Simulation summary

With r2SCAN, we obtain for Ca$_2$YPt$_4$Ge$_3$ in P$\bar{4}$m2 a formation energy of -0.93 eV/atom. Calculations on vanadium(IV) oxide(M2) with HSE06 yield a computed least direct gap of 2.16 eV. Calculations on Sr3Pd2Ag in Pnma with r2SCAN yield a plasma frequency of 2.23 eV, a rms Fermi velocity of 3.25 ×10⁵ m/s, a resistivity times mean free path of 35.1 ×10⁻¹⁶ Ω m², a lowest plasma frequency of 2.13 eV, a highest plasma frequency of 2.34 eV and a resistivity times mean free path along best axis of 32.9 ×10⁻¹⁶ Ω m². With r2SCAN+rVV10, we obtain for MgRuCl$_6$ in P$\bar{3}$1m an electron mass (in the ab plane) of 3.4 m_e.